Simulation summary

compound	case	functional	distortion energy of the sheet [eV]
h-BN monolayer, free-standing, with a 21.8° tilt grain boundary of 5- and 7-membered rings with like-atom B-B bonds, and one Sr atom	at the transition state for passing through	r2SCAN+rVV10	9.76
one Al atom on free-standing monolayer 1H-MoSe2 with two neighbouring empty Se columns	at the transition state for passing through	r2SCAN+rVV10	0.45